{"formula": "Ti₂CN₄", "sg": "P3̄m1, #164", "xc": "HSE06 hybrid DFT", "computed lowest direct bandgap [eV]": 2.62}